Computed values

According to DD-r2SCANH, wurtzite zinc monoxide ((11-20) plane strained biaxially by -0.8%) has a calculated E_gap of 2.8 eV. In experiments on unstrained ZnO (adamantine, P63mc), the band gap is 3.3 eV (300 K).
According to PBEsol, MgYPdAg in F-43m has a room-temperature resistivity of 21 μΩ·cm.
At the PBEsol+DMFT level, HfTi2Zn in P4/mmm shows a maximum dynamically screened moment of a d shell in the paramagnetic state of 0.218 Bohr magnetons, a largest instantaneous d-shell magnetic moment of 1.692 Bohr magnetons and a mass enhancement m*/m of 1.186.
At the HSE12s level, ordered Mg0.5Zn0.5O in I4_1/amd shows a calculated E_gap of 4.2 eV. When Mg0.5Zn0.5O (alloy) is measured, the band gap is 4.5 eV (film, metastable solid solution).
At the optB86b-vdW level, ordered Cu4Sn0.5Si0.5 in P4/m shows a V/N of 13 Å³/atom.
At the PET-MAD-S 1.6 (machine-learned potential) level, Sn3SeTeS in C2 (remark: doubtful: the cell and its end members may not have kept one structure) shows a ΔE_mix vs. Immm Sn3SeTe2 and Immm Sn3SeS2 of 19.79 meV per atom.
According to r2SCAN, CaZn2SnSi in I-4m2 has an electronic DOS in a window of about ±0.2 eV centered on the Fermi energy of 0.153 states/eV per atom, an unscreened plasma energy averaged over polarisation directions of 5.368 eV, an ω_p (basal plane) of 6.441 eV, an ω_p ∥ c of 1.869 eV, a ⟨ρλ⟩ (orientational average) of 19.26 10⁻¹⁶ Ω m² and a basal-plane resistivity scaling figure of merit (ρ_0λ) of 13.52 10⁻¹⁶ Ω m².
At the r2SCAN level, MgTiZnGa in Pmmm shows a softest optical mode frequency at q = 0 (negative if unstable) of 129.1 cm-1.
At the r2SCAN+D3(BJ)-ATM level, BeZn2OTe2 in P6_3mc shows a formation enthalpy of -0.7 eV per atom.
At the PBEsol level, Gd3ScS in Pm-3m shows an elastic tensor component C44 of 21.04 GPa, a maximum site-projected spin moment of 7.037 Bohr magnetons, a ν (Hill average) of 0.270, a v_L (polycrystal) of 3.901 km s⁻¹, a transverse acoustic velocity v_T in polycrystalline form of 2.191 km s⁻¹ and a θ_D from the mean sound velocity of 237.1 K.
At the PBEsol level, Hf3TiPd2 in P4mm shows a softest optical mode frequency at q = 0 (negative if unstable) of 66.22 cm-1, a phonon contribution to the basal-plane electrical resistivity at 300 K of 17.27 μΩ·cm, a c-axis electron-phonon resistivity at 300 K of 25.88 μΩ·cm, a λ_ep of 0.344 and an electron mean free path λ (300 K) of 7.806 nm.
According to r2SCAN+rVV10, Sn2TiS3Se3 in P3m1 (under 0.5 GPa pressure) has a V/N of 23 Å³/atom.